First-principles data

1. hydroxyl-terminated alpha-Al₂O₃(11̄02) with 4.1 terminal and 4.1 bridging OH groups per square nanometer, surface Al atom (bonded to 5 O, and to F of the adsorbate; 1.6 Å below the adsorbate-free surface's top heavy atom) beside reacted HF (split into F (on Al) and H (on O)), areal coverage of 0.82 per square nanometer: r²SCAN on r²SCAN+rVV10 geometries (remark: other products may be lower) Bader charge of Al (ground state) 2.52 e, Bader charge of Al (with the core hole, counting its charge) 2.99 e